* amorphous Si3N4 surface with 4.3 NH2 nm⁻² and 4.3 NH nm⁻², (diisopropylamino)silane adsorbed, 1.16 nm² supercell: HSE06-D3(BJ)//r2SCAN+rVV10 (remark: not checked against measurements; one patch of a glass that a learned potential made; the slab has a lower form) energy of molecular adsorption, with negative values meaning bound -0.81 eV
* gas-phase electron-impact dissociative ionization e + FeH(CO)2 → FeH(CO)⁺ + CO + 2e: ωB97M-V//ωB97X-D3(BJ) (remark: not checked against measurements; a ground state's spin is unsure) reaction threshold energy from thermochemistry at 0 K 8.31 eV